Computed values

Al3Sc in Pm-3m, randomly placed Ar atoms on Sc sites, 2.9 per 100 lattice sites, or 12% of the Sc sites
functional: DFT-PBEsol
shortest distance from Ar to the nearest Ar: 3.99 Å
shortest distance from Ar to the nearest Sc: 4.05 Å
shortest distance from Ar to the nearest Al: 2.84 Å
shortest distance from Sc to the nearest Sc: 3.97 Å
shortest distance from Sc to the nearest Al: 2.82 Å
shortest distance from Al to the nearest Al: 2.80 Å